DFT results

GGA-PBEsol run on Al5NAs3Sb in Cm, Si substituting for As (site 1 of 3), 1 in 18 finished: substitution energy = 1.5 eV
OFR2 run on Si₇C in Pm, monoclinic, Mg atom occupying a Si lattice site (site 2 of 7), 1 out of 28 (remark: doubtful: it includes the strain energy of another functional's geometry) finished: substitution energy = 1.2 eV